Sr2Mn3As2O2 [I4/mmm], (100) surface, 3.9 Å film | DFT (PBEsol) | electron work function 2.9 eV
Li3Zn5Ag6 [No. 38] | DFT (LDA) (remark: doubtful: it includes the strain energy of another functional's geometry) | mixing energy relative to Li4Ag3 and Zn4Ag3 in the I4/mmm structure -41.32 meV per atom
ScZrP2 [P4/mmm], (110) surface, 7.9 Å film | hybrid DFT (HSE06) | calculated bandgap energy 0.0 eV
ZnSnSi2O7 [C2/c] | hybrid DFT (HSE06) | a 6.482 Å | b-axis length 8.383 Å | cell length c 9.393 Å